formula	symmetry	case	theory	remark	result
substitutional W on a Ti site at the C54 TiSi$_2$(001)/Si-terminated 3C-SiC(111) coincidence interface	-	one solute in every 0.59 nm², 3:7 surface cells coincident, 10.7° twist, SiC lattice strained by 1.6% and 1%, axes ordered from a (shortest) to c (longest)	PBEsol	not checked against measurements; an idealized interface, with no sites tried inside the SiC	segregation energy at the most stable site, relative to a substitutional site in bulk TiSi$_2$ (negative = favorable segregation) 0.05 eV
lone yttrium adatom on suspended monolayer graphene with a subnanometre one-ring pore (six C atoms removed) whose 6 edge atoms are each capped by one fluorine atom	-	saddle-point geometry for through-sheet diffusion	r2SCAN+rVV10	-	normal distance to the central plane of the 2D layer 2.02 Å; QTAIM charge of Y 1.61 e; minimum Y–F separation 2.14 Å; minimum Y–C separation 2.17 Å; ΔE$_{def}$(sheet) 2.21 eV
monoclinic ZrO2	P21/c	F on O's site next to F on O's site, charge +1, spin 1/2, on the O site with 3 Zr at a mean 2.09 Å and the O site with 3 Zr at a mean 2.09 Å, about C1 symmetry, nucleus: Zr with 5 O at 2.11 to 2.20 Å and 2 F at 2.21 Å, with the most spin	PBEsol on HSE06 geometries	hardly checked against measurements for such a metal; much of the isotropic part may be the PAW potential's error; the isotropic part is numerically unsure by about 3 MHz; the orbital term is left out, and may be large; the isotropic part lacks core polarization	isotropic hyperfine parameter a for zirconium-91 48.6 MHz
wurtzite ZnO doped with 25% Cd on the cation sites	-	(0001) epitaxial film, biaxial strain of +3%, alloy modelled by one Zn$_{36}$Cd$_{12}$O$_{48}$ SQS, spatially uniform P reversal passing through hexagonal BN-like layers	HSE06 on r2SCAN+rVV10 geometries	-	theoretical bandgap (at the transition state) 2.24 eV
β-Ga2O3	C2/m	interstitial H next to interstitial O, net spin 1 μB at charge +2 and 0 μB at charge +1	r2SCAN	the pair isn't bound at some charges; such barriers missed their lab check, and real ones can be far lower	E$_b$,n (classical, CC diagram, q = +2 before capture) 0.37 eV
4H-carborundum	-	gallium–vacancy complex (Ga$_{Si}$–Va$_{C}$), 4H polytype, charge 0, spin 1/2, on the hexagonal site of Si and the quasi-cubic site of C, about Cs symmetry, nucleus: Si with 3 C at 1.87 to 1.89 Å, with the most spin	HSE06	the isotropic part lacks core polarization	²⁹Si a$_{iso}$ -394 MHz; anisotropic HF interaction constant b for ²⁹Si (defined by A∥ = a + 2b) -47.7 MHz
m-hafnium dioxide	-	hydrogen–oxygen complex (H$_{i}$–O$_{i}$), overall spin moment 1 μB when the defect charge is -2, 0 μB when it is -3, metastable arrangement when it is -3	HSE06	one charge is never the lowest (negative U); the pair isn't bound at some charges; the carrier moves to other atoms on the way, and a lower barrier may exist; one vibration describes it poorly; the host also self-traps holes; such barriers missed their lab check, and real ones can be far lower	classical hole capture barrier at charge -3 from the configuration coordinate diagram 0.50 eV
amorphous ternary oxide containing indium and gallium in a mole ratio of 3 to 1	-	O atom (bonded to 3 In and 1 Ga; 2.88 Å from the defect) at an O vacancy (charge +2; the missing O was bonded to 4 In; nearest metals In at 2.5 Å, In at 2.6 Å, In at 2.7 Å, In at 2.8 Å and Ga at 2.9 Å)	HSE06 on r2SCAN geometries	such values missed their lab check; a learned potential made the glass; the sign means little, as η is near 1	¹⁷O NMR quadrupolar coupling parameter C_Q -3.11 MHz
hexagonal lanthanum(III) oxide	-	yttrium–oxygen complex (Y$_{La}$–O$_{i}$), charge -1, spin 1/2, about Cs symmetry, nucleus: O with 1 O at 2.09 Å, 1 Y at 2.17 Å and 2 La at 2.39 Å, part of the defect and with the most spin	DD-PBE0 on HSE06 geometries	this charge is never the stable one	Fermi contact hyperfine coupling a$_{iso}$ of ¹⁷O -88.7 MHz; axial component of the ¹⁷O hyperfine tensor, (A∥ − A$_{iso}$)/2 -84.8 MHz; C$_Q$(¹⁷O) -8.80 MHz; net spin within the atom's Voronoi cell 0.536 electrons
(0001) face of beta-Si$_3$N$_4$ with surface densities of 6.0 nm⁻² F and 6.0 nm⁻² NH	-	Cl atom (bonded to Ta; Cl-Ta 2.30 Å; one of 4 alike) of intact adsorbed TaCl5, adsorbate coverage of 0.67 per nm²	HSE06 ΔSCF on r2SCAN+rVV10 geometries	its lab check passed, but had no case like this	Cl 2p3/2 core-level binding energy (CLBE, from the surface's pre-adsorption vacuum level, aligned to one measured peak) 204.61 eV
the gas-phase ligand exchange Ir(EtCp)(CO)2 + AlCl3 → IrCl(CO)2 + Al(EtCp)Cl2	-	-	transition-state theory with Eckart tunneling on ωB97M-V//ωB97X-D3(BJ)	not checked against measurements; in ωB97M-V at 300 °C it's limited by the products' separation, so only an upper bound; the pair may be trapped as a complex	log₁₀ of the second-order rate constant (cm³ molecule⁻¹ s⁻¹) in the infinite-pressure limit at 100 °C -30.2; log₁₀ of the second-order rate constant (cm³ molecule⁻¹ s⁻¹) in the infinite-pressure limit at 200 °C -25.6; log₁₀ of the second-order rate constant (cm³ molecule⁻¹ s⁻¹) in the infinite-pressure limit at 300 °C -22.6; log₁₀ of the second-order rate constant (cm³ molecule⁻¹ s⁻¹) in the infinite-pressure limit at 400 °C -20.5
amorphous In-Ga-Zn oxide (In:Ga:Zn = 2:3:1)	-	In atom (bonded to 5 O; 3.95 Å from the defect) at interstitial H (charge +1; as a hydroxyl; nearest metals Ga at 2.4 Å, Ga at 2.6 Å, In at 2.7 Å, Ga at 2.8 Å and Ga at 3.0 Å)	r2SCAN	not checked against measurements; a learned potential made the glass; without the cell's charged background, about 0.2 eV higher per unit of positive charge; with the core hole its sign may differ	initial-state In 1s binding energy relative to the average for indium in the defect-free film 0.28 eV; defect-induced initial-state shift in the In 1s binding energy of the same atom -0.12 eV
TaSi$_2$ (tantalum disilicide)	#180	freestanding [2$\bar{1}$$\bar{1}$0]-oriented nanowire, 0.59 nm in diameter,, Ta$_3$Si$_6$ per period, 9 atoms in total	r2SCAN	this method missed its lab check on elements' work functions; partly reconstructed from the ideal cut	work function Φ 4.39 eV
Y (yttrium)	#194	brittle cleavage parallel to the (10$\bar{1}$1) crystallographic plane, cleaved between atomic layers spaced 2.32 Å apart	r2SCAN	not checked against measurements; a lower, probably false magnetic state was set aside	work of cleavage into two relaxed (1×1) surfaces 2.11 J/m^2; unrelaxed work of separation (both surfaces combined) 2.18 J/m^2; maximum traction under rigid separation 8.80 GPa; opening displacement at peak traction 0.96 Å; rigid decohesion energy per bond crossing the cleavage plane 0.47 eV
vapor-phase ligand metathesis of NbF$_5$ with Ga(CH$_3$)$_3$ giving Nb(CH$_3$)F$_4$ and Ga(CH$_3$)$_2$F	-	-	collision-limit rate theory on ωB97M-V//ωB97X-D3(BJ)	not checked against measurements; no saddle was found, and the real rate may be far lower	log10 of the upper-bound bimolecular rate constant in cm³/(molecule·s) at 100 °C (high-pressure limit) -12.4; log10 of the upper-bound bimolecular rate constant in cm³/(molecule·s) at 200 °C (high-pressure limit) -11.5; log10 of the upper-bound bimolecular rate constant in cm³/(molecule·s) at 300 °C (high-pressure limit) -10.9; log10 of the upper-bound bimolecular rate constant in cm³/(molecule·s) at 400 °C (high-pressure limit) -10.5
Sn(CH$_3$)$_4$ + HBr → Sn(CH$_3$)$_3$Br + CH$_4$ (gas-phase protonolysis)	-	-	ωB97M-V//ωB97X-D3(BJ)	this method missed its lab check on activation energies	298 K activation enthalpy for the singlet channel measured from the separated-reactant asymptote 76.1 kJ/mol
bare NiAl(110)	-	ordered monolayer of the phosphonic acid C12H24F3O3P (R-PO(OH)2 → RPO3H* + ½ H2, R = 12,12,12-trifluorododecyl), 3.46 molecules per nm², 2 per cell	optB88-vdW on rev-vdW-DF2 geometries	this kind of calculation missed its lab check; such changes were mostly too negative; noisy by about 0.05 eV	change in work function after coating (Δφ) -0.54 eV
interstitial Ti in amorphous Al$_3$O$_3$N	-	defect charge +2, E$_F$ at mid-gap, mean over cells (lowest-energy site in each)	DD-PBE0 on r2SCAN geometries	not checked against measurements; a learned potential made the glass	solution energy referenced to the isolated Ti atom -5.03 eV
bare NiSi(010), in the setting Pnma, whose b is the shortest axis	-	Ti atom (bonded to 4 O, and to 2 Ni of the surface) of intact adsorbed Ti(OMe)4, coverage 0.89 per nm²	r2SCAN on r2SCAN+rVV10 geometries	the thin slab distorts; the surface is metastable, as it has a lower form; partly dissociated, with a bond stretched by over 18%	ground-state q$_{Bader}$(Ti) 1.88 e; final-state partial charge on Ti from Bader analysis, including the charge of the core hole 1.51 e; increase in the adsorbate's Bader electron population with the core hole (an overestimate of the charge transfer) 1.25
NiSi$_2$ (nickel disilicide)	#225	C$_{i}$ diffusion, at the highest-energy saddle point for 3D diffusion, C coordinated by 2 Si and 2 Ni	r2SCAN	-	nearest C–Si separation 1.76 Å; nearest C–Ni separation 2.12 Å; separation of the carbon atom from the closest ideal C-neighboring silicon lattice site 1.51 Å; site-to-site distance d for the C jump 1.25 Å
Al$_3$Ir	#194	unsupported (10$\bar{1}$0) film with a thickness of 1.94 nm, made, 16 atomic layers thick, Al-terminated top and bottom, current in the [0001] direction at 300 K	RPBE on rescaled r2SCAN geometries	not checked against measurements; partly reconstructed from the ideal cut	ballistic conductance per width G/W at -0.2 eV relative to the Fermi level 5.41 G₀/nm; ballistic conductance per width G/W at -0.1 eV relative to the Fermi level 5.21 G₀/nm; ballistic conductance per width G/W at +0.1 eV relative to the Fermi level 4.57 G₀/nm; ballistic conductance per width G/W at +0.2 eV relative to the Fermi level 4.48 G₀/nm
a-In–Ga–Zn–O with cation ratio In:Ga:Zn = 10:1:1	-	H atom (neighbours Ga at 1.59 Å (which has 3 O), Ga at 1.92 Å (4 O); nearest O at 2.36 and 2.48 Å) at an O vacancy holding two H (charge 0; as two H on metals; the missing O was bonded to 2 Ga and 1 Zn; nearest metals Ga at 1.6 Å, Ga at 2.1 Å, Zn at 2.1 Å, Ga at 3.2 Å and In at 3.5 Å)	LAK on r2SCAN geometries	such values missed their lab check, which had only other elements; a learned potential made the glass; includes a lasting rearrangement of the glass	C_Q (e²qQ/h) of ²H 0.088 MHz; EFG asymmetry parameter η 0.11
antipolar Pbca phase of ZrO$_2$ with Ca substituted on 6.25% of the cation sites and 3.12% of the O sites vacant for charge compensation	-	lattice-matched to the polar phase's (001) plane under +2% biaxial strain, own minimum-energy orientation, cation disorder from a single Zr$_{30}$Ca$_2$O$_{62}$ SQS	HSE06 on r2SCAN+rVV10 geometries	not checked against measurements	theoretical bandgap (counting any defect levels) 5.13 eV
reaction SiCH3* + H* → CH4* + Si* on Sc/Si-terminated ScSi(010) (axes c < a < b)	-	-	rev-vdW-DF2	this method missed its lab check; only an estimate, as no saddle converged	ΔE‡ from the separately adsorbed reactants 1.08 eV
amorphous Ga-Zn oxide (Ga:Zn = 1:5)	-	O atom (bonded to 1 Ga and 2 Zn; 3.58 Å from the defect) at an O vacancy holding one H (charge +1; as H on metal; the missing O was bonded to 1 Ga and 2 Zn; nearest metals Zn at 1.7 Å, Zn at 1.8 Å, Ga at 2.9 Å, Zn at 3.0 Å and Zn at 3.5 Å)	LAK on r2SCAN geometries	such values missed their lab check; a learned potential made the glass	¹⁷O NMR quadrupolar coupling parameter C_Q 4.46 MHz
diamond-cubic Ge	Fd-3m	C on Ge's site next to N on Ge's site, net spin 0 μB at charge -1 and 1 μB at charge -2, in a metastable form at charge -1	HSE06	it has rearranged away from the named sites; one charge is never the lowest (negative U); depends on the cell's size	mass-weighted atomic displacement between the relaxed -1 and -2 charge states 2.88 amu^½ Å; largest single-atom relaxation between charge states -1 and -2 0.13 Å
ferroelectric Pca2_1 ZrO$_2$(111) film sandwiched between Ru(0001) electrodes under short-circuit conditions	-	6 cation planes thick, hcp Ru strained to fit the film, abrupt single-domain model, polarization counted from cubic fluorite, with 1/2 O removed and 1/2 N added for each outermost cation at its top interface, polarized toward the top interface, planes counted from the interface that the polarization points away from	r2SCAN+rVV10	not checked against measurements	out-of-plane polar offset Δz(cation–anion) at cation plane 1 0.14 Å; out-of-plane polar offset Δz(cation–anion) at cation plane 2 0.17 Å; out-of-plane polar offset Δz(cation–anion) at cation plane 3 0.16 Å; out-of-plane polar offset Δz(cation–anion) at cation plane 4 0.16 Å; out-of-plane polar offset Δz(cation–anion) at cation plane 5 0.16 Å
HCO/Ru(0001) with 2.5 acac nm⁻² preadsorbed	-	1.59 nm² cell, acac: acetylacetonate	RPBE//rev-vdW-DF2	the same calculation in rev-vdW-DF2 missed its lab check on clean surfaces; an adsorbed state may be short-lived; the clean surface's cell may differ in width	adsorption energy difference from the bare surface (positive if weaker) 0.18 eV
uncovered (111) face of aluminum	-	N atom (bonded to 2 C and Si) of intact adsorbed SiMe2(NMe2)2, adsorbate coverage of 0.91 per nm²	RPBE ΔSCF on r2SCAN+rVV10 geometries	not checked against measurements; the hole is probably overscreened in this small cell; a charge-transfer final state, so the main line may lie higher	N 1s CLS (reference: N bonded to 2 C and Si in gaseous BDMADMS, adsorbate-free surface WF added) 0.50 eV
first-order saddle point on the gas-phase protolysis pathway from Si(OCH$_3$)$_4$ + PH$_3$ to CH$_3$OSi(OCH$_3$)(PH$_2$)OCH$_3$ + CH$_3$OH	-	along the singlet reaction coordinate	ωB97X-D3(BJ)	-	magnitude of the imaginary wavenumber 395 cm⁻¹; Hirshfeld group charge Q of the atoms originating from the first reactant 0.16 e
(01$\bar{1}$2) surface of InF$_3$	-	ligand transfer F* + SiCl2(CH3)2 → Cl* + SiFCl(CH3)2, which hands Cl to a top In atom (originally bonded to 6 F), in-plane supercell area: 1.17 nm2	RPBE//r2SCAN+rVV10	not checked against measurements	energy of the most stable bound state found, relative to the separated reactants -0.34 eV; E(separated products) − E(most strongly bound state found) -0.29 eV
cluster of 4 Pt atoms on the clean rutile TiO$_2$(110) surface	-	lowest-energy isomer identified, without surface reaction	HSE06+D3(BJ)//r2SCAN+rVV10	the same calculation in r2SCAN+rVV10 missed its lab check; depends on the slab's thickness	binding energy per atom relative to isolated adatoms (positive = bound) 1.44 eV; energy released per atom on forming the adsorbed cluster from free gas-phase atoms (positive if exothermic) 3.72 eV; energy required to break up into separate 2- and 2-atom clusters on the surface 2.66 eV